Simulation summary

Task: estimate the transition-state theory with Eckart tunneling on PW6B95-D3(BJ)//ωB97X-D3(BJ) result for the gas-phase ligand exchange WH2(O)F2 + BH3 → WH3(O)F + BH2F (remark: not checked against measurements; in ωB97M-V at 300 °C it's limited by collisions, so only an upper bound; overstated, as the saddle lies below the reactants).
Answer: log10 of the rate constant in cm³ molecule⁻¹ s⁻¹ (100 °C, high-pressure limit) -9.2, log10 of the rate constant in cm³ molecule⁻¹ s⁻¹ (200 °C, high-pressure limit) -9.2, log10 of the rate constant in cm³ molecule⁻¹ s⁻¹ (300 °C, high-pressure limit) -9.1 and log10 of the rate constant in cm³ molecule⁻¹ s⁻¹ (400 °C, high-pressure limit) -9.1

Q: What does r2SCAN ΔSCF on r2SCAN+rVV10 geometries give for a surface Ti atom (bonded to 5 O and H; 0.8 Å below the adsorbate-free surface's top heavy atom) beside intact adsorbed SiH3(NiPr2) on pristine (101) facet of anatase TiO2 (areal coverage of 0.86 per square nanometer) (remark: its lab check passed, but had no case like this; its calibration, in a metal, may not carry over; less sure, as electrons probably drifted into a level that the hole pulls down; less sure for a transition metal in a compound)?
A: The core-level Ti 2p3/2 binding energy (from the vacuum level of the adsorbate-free surface, calibrated to one measured line) is 463.19 eV.

Q: What does DD-RSH-CAM give for the Ti_Zr defect in orthorhombic PbZrO3 (remark: this charge state isn't settled)?
A: The distance from the Ti atom to its nearest neighbour, O (charge -4) is 2.05 Å and the displacement of the Ti atom from the lattice site (charge -4) is 0.17 Å.

Task: estimate the r2SCAN ΔSCF result for As_Ge-In_Ge in diamond-cubic Ge (at the measured lattice, charge 0, atom: Ge with 3 Ge at 2.42 to 2.43 Å and 1 In at 2.55 Å, 2.6 Å from the defect) (remark: such values missed their lab check; one k-point can split like atoms by about 0.3 eV).
Answer: core-level Ge 2p binding-energy shift (relative to the perfect crystal) -0.38 eV, initial-state part of the Ge 2p shift (relative to the perfect crystal) -0.36 eV and final-state (screening) part of the Ge 2p shift (relative to the perfect crystal) -0.02 eV

Task: estimate the RPA@PBEsol//r2SCAN+rVV10 result for the reaction OH(surface) + HF(g) → F(surface) + H2O(g) on hydroxylated MgO(111) with 6.6 of its 13.1 bridging OH groups per nm² replaced by F (surface unit cell of 0.92 nm²) (remark: not checked against measurements).
Answer: mean reaction energy (from zero up to this coverage) -0.84 eV

Task: estimate the r²SCAN result for the W_i defect in m-HfO2 (spin-polarized, total moment 1 μB at charge state -1 and 0 μB at charge state -2) (remark: the carrier changes its orbital on the way; such barriers missed their lab check, and real ones can be far lower).
Answer: classical capture barrier from the configuration-coordinate curves (electron capture at charge -1) 0.15 eV and Marcus capture barrier (electron capture at charge -1) 0.09 eV

Task: estimate the DD-r2SCAN result for a substitutional Cl impurity at the C site complexed with a substitutional vanadium impurity at the Si site in 4H-SiC (ground-state configuration in each charge state) (remark: not checked against measurements).
Answer: relaxation volume (charge +2, Fermi level at the valence band top) 13.7 Å³, relaxation volume (charge +2, Fermi level at the conduction band bottom) 14.6 Å³, slope of the formation energy with tensile biaxial strain in the (001) plane (charge +2, Fermi level at the valence band top) -550 meV/% and slope of the formation energy with tensile strain under uniaxial stress along [100] (charge +2, Fermi level at the valence band top) -219 meV/%

Task: estimate the r2SCAN+rVV10 result for the reaction O-H* + O-SiH(NMe2)2* → (O)2SiH(NMe2)* + HNMe2 (later ligand exchange; following O-H* + SiH(NMe2)3 → O-SiH(NMe2)2* + HNMe2; the grafted Si is bonded to one O of the surface) on Si(100)-(2×1), with one OH and one H on each dimer, and every OH on the same side of the row (1.18 nm² cell) (remark: may be largely strain).
Answer: change in the cell's outward dipole (after the step, with any gaseous product gone, from the surface before the step) -0.19 e Å

Q: What does PBE0-D3(BJ)/SMD//B3LYP-D4 give for the aqueous cleavage of the Si-O bond of Si(CH3)F2-OSiH3 (a cluster model of a low-k organosilicate) by H3PO4 (3 further explicit waters, etchant at 1 mol/L, associative path) (remark: this method missed its lab check)?
A: The Gibbs energy barrier at 25 °C (largest rise from the reactants or any minimum reached first) is 62.2 kJ/mol and the log10 of the Eyring rate per bond in s⁻¹ (25 °C, 1 mol/L of etchant) is 1.9.

Task: estimate the transition-state theory on r2SCAN+rVV10 result for the reaction SiH4 → SiH3* + H* (dissociative adsorption) on bare Al(111) (1.10 nm² cell) (remark: this method missed its lab check on barriers; a barrierless path may exist; a higher saddle may lie on the way).
Answer: log10 of the rate constant of crossing the barrier in s⁻¹ (from the adsorbed state, 300 °C) 5.6

Q: What does rev-vdW-DF2 give for the decomposition of adsorbed SiH3N(C(CH3)(NCH3))(CH3) to adsorbed SiH2N(C(CH3)(NCH3))(CH3) and adsorbed H over the Co/Si-terminated (110) surface of CoSi2 (remark: this method missed its lab check; it probably has a faster way to split)?
A: The activation barrier from the adsorbed reactant is 0.17 eV and the energy of the transition state relative to the gas-phase reactant is -0.86 eV.

Task: estimate the r²SCAN result for Al_Ga-Zn_Ga in β-Ga2O3 (charge state -1, at the Ga site coordinated by 6 O at 1.94–2.07 Å).
Answer: Bader charge of Ga (mean over 2 atoms 4.5 Å from the defect's centre) 2.00 e